Computed values

compound; space group; case; functional; E_vac − EF [eV]; lab value
Ta; -; (111)-oriented film, ca. 10 Å thick, outermost tantalum exchanged for titanium; r²SCAN; 3.4; -
Cu1 Ni1 Ti1 (110) surface; I4mm; 11.1 Å thick; PBEsol; 4.6; -
α-Gd (0001) surface; -; 5.8 Å thick; revPBE; 3.1; work function = 3.3 eV ((0001) face)
Co1 Ge1 Ir1 Si1 (001) surface; P2_1; 14.1 Å thick; PBEsol; 5.0; -
B20 CoGe; P213; (001) surface, 4.6 Å film; PBE; 4.5; -
bcc Fe (001) surface; -; 11.3 Å thick; PBE; 3.9; work function = 4.4 eV ((001) face, approximate value)
Ag1 Ca2 Zn1 (010) surface; Amm2; 4.0 Å thick; PBE; 1.9; -
In (10-11) surface; R-3m; 14.4 Å thick; r2SCAN+D3(BJ); 3.9; In (I4/mmm): work function = 4.09 eV (polycrystal, photoelectric effect)